Simulation summary

ωB97M-V//r²SCAN+rVV10 run on GeH4 on am-SiO2 with a surface OH concentration of 4.1×10¹⁴ cm⁻², molecular adsorption, coverage 0.69 nm⁻² (remark: the same calculation in r2SCAN+rVV10 missed its lab check; one small patch, and a learned potential made the glass; the surface is metastable, as it has a lower form) finished: electronic adsorption energy ΔE_ads, exothermic negative = -0.37 eV
HSE06-D3//r²SCAN+rVV10 run on AlMe2Cl adsorbed on hydroxylated α-Al2O3(0001), with 5.1 terminal OH and 5.1 bridging OH per nm², molecular adsorption, coverage 0.73 nm⁻² (remark: not checked against measurements; counts from the monomer, though the vapour can be largely dimers) finished: electronic adsorption energy ΔE_ads, exothermic negative = -1.94 eV
HSE06-D3//r²SCAN+rVV10 run on EtOH adsorbed on fluorinated monoclinic HfO2(001), with 7.6 bridging F per nm², molecular adsorption, coverage 0.95 nm⁻² (remark: not checked against measurements; one of several forms of this termination; the surface is metastable, as it has a lower form) finished: electronic adsorption energy ΔE_ads, exothermic negative = -1.51 eV
r²SCAN+rVV10//rev-vdW-DF2 run on atomic Cl adsorbed on Si-terminated CoSi2(111) precovered with 16.1 Si per nm², 1.12 nm² cell (remark: the same calculation in rev-vdW-DF2 missed its lab check on clean surfaces) finished: adsorbate binding energy (negative = attractive) = -3.67 eV, change in adsorption energy relative to the clean surface (positive = weaker binding) = -0.30 eV
RPBE-D3//r²SCAN+rVV10 run on Si(100)-(2×1) with one F on each dimer atom and adsorbed CH4, molecular adsorption, coverage 0.85 nm⁻² (remark: not checked against measurements) finished: electronic adsorption energy ΔE_ads, exothermic negative = -0.08 eV
rev-vdW-DF2 run on Mo(acac)3 adsorbed on the Mo(110) surface, acac: acetylacetonate (remark: this method missed its lab check) finished: adsorbate binding energy (negative = attractive) = -6.83 eV, energy of formation from Mo(s), CH4(g), H2O(g) and H2(g) = 8.72 eV
r²SCAN+rVV10//rev-vdW-DF2 run on HF adsorbed on Ru(0001) precovered with 9.8 F per nm², 1.02 nm² cell (remark: the same calculation in rev-vdW-DF2 missed its lab check on clean surfaces; an adsorbed state may be short-lived) finished: adsorbate binding energy (negative = attractive) = -0.92 eV
ωB97M-V//r²SCAN+rVV10 run on H2 adsorbed on chlorinated rutile TiO2(110), with 2.6 terminal Cl and 2.6 bridging Cl per nm², coverage 0.87 per nm², intact (remark: not checked against measurements; depends on the slab's thickness) finished: electronic adsorption energy ΔE_ads, exothermic negative = -0.23 eV
r²SCAN+rVV10//rev-vdW-DF2 run on CH2CNH adsorbed on Si-terminated NiSi2(111) (remark: the same calculation in rev-vdW-DF2 missed its lab check) finished: adsorbate binding energy (negative = attractive) = -2.26 eV, energy of formation from CH4(g), NH3(g) and H2(g) = 2.52 eV
ωB97M-V//r²SCAN+rVV10 run on H2O on clean β-Ga2O3(010), molecular adsorption, coverage 0.73 nm⁻² (remark: the surface is metastable, as it has a lower form) finished: electronic adsorption energy ΔE_ads, exothermic negative = -1.65 eV
r²SCAN+rVV10 run on iPrOH adsorbed on bare InP(110), molecular adsorption, coverage 0.68 nm⁻² (remark: this method missed its lab check) finished: electronic adsorption energy ΔE_ads, exothermic negative = -1.15 eV
HSE06-D3//r²SCAN+rVV10 run on NO adsorbed on β-Si3N4(0001) with 6.0 NH2 and 6.0 NH per nm², coverage 0.67 per nm², intact (remark: not checked against measurements) finished: electronic adsorption energy ΔE_ads, exothermic negative = -0.12 eV